Simulation summary

Task: estimate the ωB97M-V//ωB97X-D3(BJ) result for the gas-phase dissociative ionization e⁻ + InCl2(Me-amd) → InCl2 + Me-amd⁺ (rearranged) + 2 e⁻ (Me-amd: N,N'-dimethylacetamidinato) (remark: not checked against measurements).
Answer: thermodynamic threshold (T = 0 K) 11.71 eV

Task: estimate the ωB97M-V//ωB97X-D3(BJ) result for the gas-phase ion-pair formation e⁻ + HfCp2(NH2)2 → HfCp(NH2)2⁺ + Cp⁻ + e⁻ (remark: not checked against measurements).
Answer: thermodynamic threshold (T = 0 K) 7.72 eV

Q: What does ωB97M-V//ωB97X-D3(BJ) give for the gas-phase dissociative electron attachment e⁻ + pyrimidine → C4H3N2⁻ (SMILES [c]1cncnc1) + H (remark: not checked against measurements)?
A: The thermodynamic threshold (T = 0 K) is 3.05 eV.

Q: What does CCSD(T)//ωB97X-D3(BJ) give for the gas-phase ion-pair formation e⁻ + NHiPr → iPr⁺ + NH⁻ + e⁻ (parent molecule: isopropylaminyl radical) (remark: not checked against measurements)?
A: The thermodynamic threshold (T = 0 K) is 10.39 eV.

Q: What does r2SCAN-D4//ωB97X-D3(BJ) give for the gas-phase dissociative ionization e⁻ + W(O)Me2 → WMe2 + O⁺ + 2 e⁻ (remark: not checked against measurements; a ground state's spin is unsure)?
A: The thermodynamic threshold (T = 0 K) is 21.42 eV.

Q: What does ωB97M-V//ωB97X-D3(BJ) give for the fragmentation of an isolated (CF3)2CHOH molecule into CF3CHCF3⁻ and OH upon electron attachment (parent molecule: hexafluoroisopropanol) (remark: not checked against measurements)?
A: The thermodynamic threshold (T = 0 K) is 1.43 eV.

Q: What does ωB97M-V//ωB97X-D3(BJ) give for the gas-phase dissociative ionization e⁻ + Ru(CO)3(NMe3) → Ru(CO)3⁺ + NMe3 + 2 e⁻ (remark: not checked against measurements; far from the other functionals)?
A: The thermodynamic threshold (T = 0 K) is 8.68 eV.

Task: estimate the B2GP-PLYP-D3(BJ)//ωB97X-D3(BJ) result for the gas-phase dissociative electron attachment e⁻ + SiMe3(nPr) → SiMe2(nPr) + CH3⁻ (remark: not checked against measurements).
Answer: thermodynamic threshold (T = 0 K) 3.92 eV

Q: What does PBE0-D3(BJ)//ωB97X-D3(BJ) give for dissociative electron ionisation of an isolated LaF3 molecule into LaF2⁺, atomic fluorine and 2 outgoing electrons (remark: not checked against measurements)?
A: The thermodynamic threshold (T = 0 K) is 12.20 eV.

Task: estimate the CCSD(T)//ωB97X-D3(BJ) result for the gas-phase ion-pair formation e⁻ + Al(allyl)Me2 → AlMe2⁺ + allyl⁻ + e⁻ (remark: not checked against measurements).
Answer: thermodynamic threshold (T = 0 K) 8.65 eV

Q: What does CCSD(T)//ωB97X-D3(BJ) give for H⁻ loss from gaseous SiH2(py) upon electron attachment to leave SiH(py) (py: pyridine) (remark: not checked against measurements)?
A: The thermodynamic threshold (T = 0 K) is 2.35 eV.

Q: What does PBE0-D3(BJ)//ωB97X-D3(BJ) give for the gas-phase dissociative electron attachment e⁻ + cyclohexanone → C6H9O⁻ (SMILES O=C1[CH]CCCC1) + H (remark: not checked against measurements)?
A: The thermodynamic threshold (T = 0 K) is 2.29 eV.

Task: estimate the ωB97M-V//ωB97X-D3(BJ) result for electron ionization of gaseous CF3CH2CHF2 with neutral loss of CHF2CH2 to leave CF3⁺ and 2 free electrons (parent molecule: 1,1,1,3,3-pentafluoropropane).
Answer: thermodynamic threshold (T = 0 K) 13.22 eV

Q: What does CCSD(T)//ωB97X-D3(BJ) give for the gas-phase DEA channel SnH3(CF3) + e⁻ → SnH3 + CF3⁻ (remark: not checked against measurements)?
A: The thermodynamic threshold (T = 0 K) is 1.12 eV.

Q: What does CCSD(T)//ωB97X-D3(BJ) give for Br atom elimination from CBr2I upon gas-phase electron capture to leave the CBrI⁻ anion (remark: not checked against measurements)?
A: The thermodynamic threshold (T = 0 K) is 0.23 eV.

Task: estimate the ωB97M-V//ωB97X-D3(BJ) result for electron-impact ion-pair formation from gas-phase CHBr3 giving CBr3⁺ and H⁻ (remark: not checked against measurements).
Answer: thermodynamic threshold (T = 0 K) 11.00 eV

Q: What does ωB97M-V//ωB97X-D3(BJ) give for the gas-phase dissociative ionization e⁻ + Hf(NMe2)3(OiPr) → Hf(NMe2)2(OiPr)⁺ + NMe2 + 2 e⁻ (remark: not checked against measurements)?
A: The thermodynamic threshold (T = 0 K) is 9.48 eV.

Task: estimate the CCSD(T)//ωB97X-D3(BJ) result for electron-impact ion-pair formation from gas-phase SnH2I2 giving SnH2I⁺ and I⁻ (remark: not checked against measurements).
Answer: thermodynamic threshold (T = 0 K) 7.21 eV

Task: estimate the ωB97M-V//ωB97X-D3(BJ) result for the gas-phase dissociative ionization e⁻ + iPr → CMe2 + H⁺ + 2 e⁻ (parent molecule: isopropyl radical) (remark: not checked against measurements; a ground state's spin is unsure).
Answer: thermodynamic threshold (T = 0 K) 17.75 eV

Task: estimate the ωB97M-V//ωB97X-D3(BJ) result for the gas-phase dissociative electron attachment e⁻ + ZrCl3(NHMe) → ZrCl2(NHMe) + Cl⁻ (remark: not checked against measurements).
Answer: thermodynamic threshold (T = 0 K) 1.40 eV

Task: estimate the r2SCAN-D4//ωB97X-D3(BJ) result for the gas-phase dissociative electron attachment e⁻ + InMeI2 → InMeI⁻ + I (remark: not checked against measurements).
Answer: thermodynamic threshold (T = 0 K) 0.66 eV

Task: estimate the CCSD(T)//ωB97X-D3(BJ) result for the gas-phase dissociative electron attachment e⁻ + MgCpBr → MgBr⁻ + Cp (remark: not checked against measurements).
Answer: thermodynamic threshold (T = 0 K) 1.99 eV

Q: What does r2SCAN-D4//ωB97X-D3(BJ) give for the gas-phase dissociative ionization e⁻ + Mo(iPrCp)2H → Mo(iPrCp)2⁺ + H + 2 e⁻ (remark: not checked against measurements)?
A: The thermodynamic threshold (T = 0 K) is 8.24 eV.

Task: estimate the ωB97M-V//ωB97X-D3(BJ) result for dissociative ionization of gaseous Ti(O)H into TiH + O⁺ + 2 e⁻ by electron impact (remark: not checked against measurements).
Answer: thermodynamic threshold (T = 0 K) 20.69 eV